DFT results

## YNiPdGe$_{2}$ [No. 119]
DFT-r2SCAN results
mean Bader charge (Y): 1.76 e
mean Bader charge (Ni): -0.26 e
mean Bader charge (Pd): -0.75 e
mean Bader charge (Ge): -0.38 e

## Rh4IrZn [Pmmm]
DFT-r2SCAN results
mean Bader charge (Rh): -0.08 e
mean Bader charge (Ir): -0.14 e
mean Bader charge (Zn): 0.45 e

## Rb$_{2}$ScUSe$_{4}$ [No. 10]
r2SCAN+rVV10 results
mean Bader charge (Rb): 0.78 e
mean Bader charge (Sc): 1.81 e
mean Bader charge (U): 1.85 e
mean Bader charge (Se): -1.30 e

## LuPS$_{4}$ [No. 14]
r2SCAN+rVV10 results
mean Bader charge (Lu): 2.00 e
mean Bader charge (P): 1.60 e
mean Bader charge (S): -0.90 e

## Sr2LaFe3O9 [P-3m1]
r2SCAN+U results
mean Bader charge (Sr): 1.63 e
mean Bader charge (La): 2.19 e
mean Bader charge (Fe): 1.94 e
mean Bader charge (O): -1.25 e

## TaRhGe [No. 216]
DFT-r2SCAN results
mean Bader charge (Ta): 1.52 e
mean Bader charge (Rh): -1.31 e
mean Bader charge (Ge): -0.21 e

## K$_{3}$Tl$_{3}$CrBr$_{8}$ [No. 12]
r2SCAN+U+rVV10 results
mean Bader charge (K): 0.84 e
mean Bader charge (Tl): 0.68 e
mean Bader charge (Cr): 1.30 e
mean Bader charge (Br): -0.73 e

## RbBa$_{2}$Ni$_{2}$F$_{9}$ [No. 160]
r2SCAN+U results
mean Bader charge (Rb): 0.90 e
mean Bader charge (Ba): 1.74 e
mean Bader charge (Ni): 1.47 e
mean Bader charge (F): -0.81 e

## SrRhGa$_{2}$ [No. 166]
DFT-r2SCAN results
mean Bader charge (Sr): 1.39 e
mean Bader charge (Rh): -1.22 e
mean Bader charge (Ga): -0.08 e

## SrNbO$_{3}$ [No. 63]
DFT-r2SCAN results
mean Bader charge (Sr): 1.60 e
mean Bader charge (Nb): 2.44 e
mean Bader charge (O): -1.35 e

## CeHgI$_{6}$ [No. 162]
r2SCAN+rVV10 results
mean Bader charge (Ce): 1.84 e
mean Bader charge (Hg): 0.46 e
mean Bader charge (I): -0.38 e

## Tm$_{5}$Co$_{4}$Ge$_{10}$ [No. 127]
DFT-r2SCAN results
mean Bader charge (Tm): 1.60 e
mean Bader charge (Co): -0.53 e
mean Bader charge (Ge): -0.59 e

## Bi2FeTiO6 [P1]
r2SCAN+U results
mean Bader charge (Bi): 1.95 e
mean Bader charge (Fe): 1.47 e
mean Bader charge (Ti): 2.34 e
mean Bader charge (O): -1.29 e

## Zr$_{5}$BiAs$_{2}$ [No. 140]
DFT-r2SCAN results
mean Bader charge (Zr): 1.03 e
mean Bader charge (Bi): -1.69 e
mean Bader charge (As): -1.73 e

## Li$_{2}$CeAcSe$_{4}$ [No. 10]
r2SCAN+rVV10 results
mean Bader charge (Li): 0.91 e
mean Bader charge (Ce): 1.80 e
mean Bader charge (Ac): 1.97 e
mean Bader charge (Se): -1.40 e

## Ba$_{3}$Ir$_{2}$Si$_{4}$ [No. 12]
DFT-r2SCAN results
mean Bader charge (Ba): 1.19 e
mean Bader charge (Ir): -2.04 e
mean Bader charge (Si): 0.13 e

## NpO2(NO3)2·3H2O [P-1]
r2SCAN+rVV10 results
mean Bader charge (Np): 2.91 e
mean Bader charge (N): 0.89 e
mean Bader charge (H): 0.64 e
mean Bader charge (O): -0.77 e

## MoP$_{2}$O$_{7}$ [No. 205]
r2SCAN+U results
mean Bader charge (Mo): 2.61 e
mean Bader charge (P): 3.94 e
mean Bader charge (O): -1.50 e

## CaCu [P21/m]
DFT-r2SCAN results
mean Bader charge (Ca): 1.30 e
mean Bader charge (Cu): -1.30 e

## RbGaAs$_{2}$O$_{7}$ [No. 2]
DFT-r2SCAN results
mean Bader charge (Rb): 0.89 e
mean Bader charge (Ga): 2.12 e
mean Bader charge (As): 2.83 e
mean Bader charge (O): -1.24 e

## NaHgIn [No. 187]
DFT-r2SCAN results
mean Bader charge (Na): 0.81 e
mean Bader charge (Hg): -0.68 e
mean Bader charge (In): -0.13 e

## ZnMn$_{2}$F$_{6}$ [No. 58]
r2SCAN+U results
mean Bader charge (Zn): 1.51 e
mean Bader charge (Mn): 1.66 e
mean Bader charge (F): -0.81 e

## FeZr$_{2}$S$_{4}$ [No. 8]
DFT-r2SCAN results
mean Bader charge (Fe): 0.71 e
mean Bader charge (Zr): 2.00 e
mean Bader charge (S): -1.18 e

## Y$_{2}$FeIn [No. 123]
DFT-r2SCAN results
mean Bader charge (Y): 1.41 e
mean Bader charge (Fe): -1.48 e
mean Bader charge (In): -1.34 e

## Sr$_{2}$CeTi$_{2}$O$_{7}$ [No. 139]
r2SCAN+U results
mean Bader charge (Sr): 1.59 e
mean Bader charge (Ce): 2.13 e
mean Bader charge (Ti): 2.22 e
mean Bader charge (O): -1.39 e

## Cs$_{2}$TeI$_{2}$Br$_{4}$ [No. 139]
r2SCAN+rVV10 results
mean Bader charge (Cs): 0.85 e
mean Bader charge (Te): 1.25 e
mean Bader charge (I): -0.40 e
mean Bader charge (Br): -0.54 e

## CuAu-ordered Ga$_{2}$AsP [No. 115]
DFT-r2SCAN results
mean Bader charge (Ga): 0.84 e
mean Bader charge (As): -0.78 e
mean Bader charge (P): -0.90 e

## PtC6N4H12Cl2 [P-1]
r2SCAN+rVV10 results
mean Bader charge (Pt): 0.85 e
mean Bader charge (C): 0.79 e
mean Bader charge (N): -1.34 e
mean Bader charge (H): 0.07 e
mean Bader charge (Cl): -0.52 e

## PdPt$_{3}$Te$_{8}$ [No. 12]
r2SCAN+rVV10 results
mean Bader charge (Pd): -0.17 e
mean Bader charge (Pt): -0.45 e
mean Bader charge (Te): 0.19 e

## Cs$_{3}$Hg$_{2}$NiF$_{9}$ [No. 164]
r2SCAN+U results
mean Bader charge (Cs): 0.92 e
mean Bader charge (Hg): 1.31 e
mean Bader charge (Ni): 1.50 e
mean Bader charge (F): -0.77 e

## Hf$_{3}$Ge$_{2}$ [No. 127]
DFT-r2SCAN results
mean Bader charge (Hf): 1.13 e
mean Bader charge (Ge): -1.69 e

## Ca$_{2}$ZnFeSi$_{4}$O$_{12}$ [No. 5]
r2SCAN+U results
mean Bader charge (Ca): 1.64 e
mean Bader charge (Zn): 1.43 e
mean Bader charge (Fe): 1.52 e
mean Bader charge (Si): 3.32 e
mean Bader charge (O): -1.62 e